Calculated properties

- atomic O adsorbed on Ru(0001) precovered with 1.3 chd per nm², 1.59 nm² cell, chd: 1,3-cyclohexadiene: rev-vdW-DF2 (remark: the search may have missed a lower arrangement of the layer) nearest-neighbour O_ads–Ru_surf distance 2.00 Å